DFT results

Task: estimate the ωB97X-D3(BJ) result for the reactant complex of the gas-phase protolysis TaI5 + HN(CH3)2 → Ta(N(CH3)2)I4 + HI (singlet).
Answer: d(Ta–I) for the bond broken by the reaction 2.69 angstrom, bond order (Mayer) of the Ta–I bond broken on going from reactants to products 1.17, d(H–N) for the bond broken by the reaction 1.02 angstrom, bond order (Mayer) of the H–N bond broken on going from reactants to products 0.94, r(Ta–N) for the bond made in the reaction 2.41 angstrom and Mayer bond order for the tantalum–nitrogen bond established in the course of the reaction 0.39